DFT results

DFT-r2SCAN run on BaHg2F6 (I4/mmm) finished: formation energy = -2.43 eV/atom
DFT-r2SCAN run on CeHfCo4B4 (P4/mmm) finished: volume = 11.1 Å³/atom